Computed values

[harmonic transition-state theory on rev-vdW-DF2] surface reaction Al(CH3)3(ads) + RhCl3(ads) → Al(CH3)3Cl(ads) + RhCl2(ads) on Rh(111) (remark: this method missed its lab check on barriers; a pose with a barely broken bond is lower; close to its periodic image, so may depend on the cell's size; only an estimate, as no saddle converged; further bonds break past the saddle): log10 of the backward rate constant in s⁻¹ (300 °C, per site at unit coverages) = 13.1
[harmonic transition-state theory on rev-vdW-DF2] elementary step Al(CH3)2* + CoCl2* → Al(CH3)2Cl* + CoCl* on Al/Co-terminated CoAl(110) (remark: this method missed its lab check on barriers; the program warned about an electronic state; the saddle has no imaginary mode on a rigid slab; close to its periodic image, so may depend on the cell's size; a lower path, on which other bonds change too, may exist; the barrier may be too low, as DFT didn't follow the whole path): log10 of the backward rate constant in s⁻¹ (300 °C, per site at unit coverages) = 5.6